{"compound": "Ca₃LaV₄O₁₂", "space_group": "Im3̄, no. 204", "method": "r2SCAN", "mass density [g/cm^3]": 4.95, "energy above the lowest-energy combination of other phases [meV/atom]": 10, "cohesive energy (E_coh) [eV/atom]": 6.24, "electronic density of states at the Fermi level N(E_F) [per eV per atom]": 0.28}
{"compound": "ZrRhAs", "space_group": "F4̄3m, no. 216", "method": "r2SCAN", "mass density [g/cm^3]": 7.98, "energy above the lowest-energy combination of other phases [meV/atom]": 9, "cohesive energy (E_coh) [eV/atom]": 5.82}
{"compound": "Li₂MgSc₄Si₈O₂₄", "space_group": "C2/m, no. 12", "method": "PBEsol", "mass density [g/cm^3]": 2.98, "energy above the lowest-energy combination of other phases [meV/atom]": 29}
{"compound": "Ge9O3N10", "space_group": "P21/m", "method": "r2SCAN", "mass density [g/cm^3]": 4.55, "energy above the lowest-energy combination of other phases [meV/atom]": 31, "cohesive energy (E_coh) [eV/atom]": 4.62}
{"compound": "Ba₆Bi₃O₂", "space_group": "I4/mmm, no. 139", "method": "r2SCAN+rVV10", "mass density [g/cm^3]": 6.16, "energy above the lowest-energy combination of other phases [meV/atom]": 63, "cohesive energy (E_coh) [eV/atom]": 4.18, "electronic density of states at the Fermi level N(E_F) [per eV per atom]": 0.54}
{"compound": "Pt₂ZrO₆", "space_group": "P4₂/mnm, no. 136", "method": "r2SCAN", "mass density [g/cm^3]": 9.18, "energy above the lowest-energy combination of other phases [meV/atom]": 68, "cohesive energy (E_coh) [eV/atom]": 5.38}
{"compound": "Sb₃Se₂", "space_group": "C2/m, no. 12", "method": "r2SCAN+rVV10", "mass density [g/cm^3]": 6.02, "energy above the lowest-energy combination of other phases [meV/atom]": 8, "cohesive energy (E_coh) [eV/atom]": 2.92}
{"compound": "BaRe₂O₆", "space_group": "Pbam, no. 55", "method": "r2SCAN", "mass density [g/cm^3]": 8.34, "energy above the lowest-energy combination of other phases [meV/atom]": 34, "cohesive energy (E_coh) [eV/atom]": 5.84, "electronic density of states at the Fermi level N(E_F) [per eV per atom]": 0.20}
{"compound": "Hg₃Te₂I₂", "space_group": "Cmm2, no. 35", "method": "r2SCAN+rVV10", "mass density [g/cm^3]": 7.13, "energy above the lowest-energy combination of other phases [meV/atom]": 45, "cohesive energy (E_coh) [eV/atom]": 1.67, "lab value": "Hg3Te2I2 (phase not stated): density 7.08 g/cm³ (powder)"}
{"compound": "NaTa3Ir3CuSn2Sb2", "space_group": "R3m", "method": "r2SCAN", "mass density [g/cm^3]": 11.66, "energy above the lowest-energy combination of other phases [meV/atom]": 21, "cohesive energy (E_coh) [eV/atom]": 5.63}
{"compound": "CoNiP4", "space_group": "P21212", "method": "PBEsol", "mass density [g/cm^3]": 5.10, "energy above the lowest-energy combination of other phases [meV/atom]": 34, "electronic density of states at the Fermi level N(E_F) [per eV per atom]": 0.19}
{"compound": "Mn₂Co", "space_group": "P3̄m1, no. 164", "method": "r2SCAN", "mass density [g/cm^3]": 7.50, "energy above the lowest-energy combination of other phases [meV/atom]": 177, "cohesive energy (E_coh) [eV/atom]": 3.78, "electronic density of states at the Fermi level N(E_F) [per eV per atom]": 0.67}
{"compound": "RbKTiMoN₄", "space_group": "Pca2₁, no. 29", "method": "r2SCAN", "mass density [g/cm^3]": 3.82, "energy above the lowest-energy combination of other phases [meV/atom]": -22, "cohesive energy (E_coh) [eV/atom]": 4.80}
{"compound": "Mg₂AlC", "space_group": "R3̄m, no. 166", "method": "r2SCAN", "mass density [g/cm^3]": 2.25, "energy above the lowest-energy combination of other phases [meV/atom]": 68, "cohesive energy (E_coh) [eV/atom]": 3.71, "electronic density of states at the Fermi level N(E_F) [per eV per atom]": 0.16}
{"compound": "RbNaMgCl4", "space_group": "Pmc21", "method": "r2SCAN", "mass density [g/cm^3]": 2.63, "energy above the lowest-energy combination of other phases [meV/atom]": 26, "cohesive energy (E_coh) [eV/atom]": 3.42}
{"compound": "SiSe (silicon monoselenide)", "space_group": "Cmc2₁, no. 36", "method": "r2SCAN+rVV10", "mass density [g/cm^3]": 3.64, "energy above the lowest-energy combination of other phases [meV/atom]": 47, "cohesive energy (E_coh) [eV/atom]": 4.09}
{"compound": "In₂O (indium(I) oxide)", "space_group": "Pa3̄, no. 205", "method": "r2SCAN", "mass density [g/cm^3]": 4.97, "energy above the lowest-energy combination of other phases [meV/atom]": 699, "cohesive energy (E_coh) [eV/atom]": 2.87, "electronic density of states at the Fermi level N(E_F) [per eV per atom]": 0.12, "lab value": "In2O (phase not stated): density 6.99 g/cm³"}
{"compound": "CdIn", "space_group": "I4₁md, no. 109", "method": "r2SCAN", "mass density [g/cm^3]": 7.63, "cohesive energy (E_coh) [eV/atom]": 1.71, "electronic density of states at the Fermi level N(E_F) [per eV per atom]": 0.32}
{"compound": "TaOF₃ (tantalum oxytrifluoride)", "space_group": "I4/m, no. 87", "method": "r2SCAN+rVV10", "mass density [g/cm^3]": 6.34, "energy above the lowest-energy combination of other phases [meV/atom]": 44, "cohesive energy (E_coh) [eV/atom]": 6.17}
{"compound": "CrIrF₆", "space_group": "R3̄, no. 148", "method": "r2SCAN+U", "mass density [g/cm^3]": 6.29, "energy above the lowest-energy combination of other phases [meV/atom]": 10}
{"compound": "NiGaAlO₄", "space_group": "P4₁22, no. 91", "method": "r2SCAN+U+rVV10", "mass density [g/cm^3]": 5.44, "energy above the lowest-energy combination of other phases [meV/atom]": -27}
{"compound": "Zn2In3Sn", "space_group": "P-4m2", "method": "r2SCAN", "mass density [g/cm^3]": 6.93, "energy above the lowest-energy combination of other phases [meV/atom]": 38, "cohesive energy (E_coh) [eV/atom]": 2.20, "electronic density of states at the Fermi level N(E_F) [per eV per atom]": 0.36}
{"compound": "Sr2NiO3", "space_group": "Immm", "method": "r2SCAN+U", "mass density [g/cm^3]": 5.53, "energy above the lowest-energy combination of other phases [meV/atom]": 46}
{"compound": "Ta3NbMo2C2N4", "space_group": "Pm", "method": "r2SCAN", "mass density [g/cm^3]": 11.78, "energy above the lowest-energy combination of other phases [meV/atom]": 31, "cohesive energy (E_coh) [eV/atom]": 7.26, "electronic density of states at the Fermi level N(E_F) [per eV per atom]": 0.12}
{"compound": "SrSiO₃ (strontium metasilicate)", "space_group": "Pm3̄m, no. 221", "method": "r2SCAN", "mass density [g/cm^3]": 5.55, "energy above the lowest-energy combination of other phases [meV/atom]": 284, "cohesive energy (E_coh) [eV/atom]": 5.96, "lab value": "SrSiO3 (monoclinic, C2/c): density 3.65 g/cm³"}
{"compound": "ordered CoFe₂Te₀.₅Se₂.₅", "space_group": "Pmm2, no. 25", "method": "r2SCAN", "mass density [g/cm^3]": 5.25, "energy above the lowest-energy combination of other phases [meV/atom]": 32, "cohesive energy (E_coh) [eV/atom]": 3.91}
{"compound": "YFe3IrAs12", "space_group": "R-3", "method": "PBEsol", "mass density [g/cm^3]": 7.87, "energy above the lowest-energy combination of other phases [meV/atom]": -2}
{"compound": "InGaHf3N3SeBr", "space_group": "P-3", "method": "r2SCAN+rVV10", "mass density [g/cm^3]": 8.57, "energy above the lowest-energy combination of other phases [meV/atom]": 42, "cohesive energy (E_coh) [eV/atom]": 5.95, "electronic density of states at the Fermi level N(E_F) [per eV per atom]": 0.11}
{"compound": "Sb₂O(SO₄)₂", "space_group": "P4₁2₁2, no. 92", "method": "r2SCAN", "mass density [g/cm^3]": 3.90, "energy above the lowest-energy combination of other phases [meV/atom]": -9, "cohesive energy (E_coh) [eV/atom]": 4.22}
{"compound": "CdSn2O5", "space_group": "Cmcm", "method": "r2SCAN+rVV10", "mass density [g/cm^3]": 6.39, "energy above the lowest-energy combination of other phases [meV/atom]": 104, "cohesive energy (E_coh) [eV/atom]": 4.51}
{"compound": "RePtBe₄", "space_group": "F4̄3m, no. 216", "method": "r2SCAN", "mass density [g/cm^3]": 11.55, "energy above the lowest-energy combination of other phases [meV/atom]": 306, "cohesive energy (E_coh) [eV/atom]": 4.96, "electronic density of states at the Fermi level N(E_F) [per eV per atom]": 0.51}
{"compound": "La₄O₅Te", "space_group": "I4̄m2, no. 119", "method": "r2SCAN", "mass density [g/cm^3]": 6.19, "energy above the lowest-energy combination of other phases [meV/atom]": 67, "cohesive energy (E_coh) [eV/atom]": 6.64}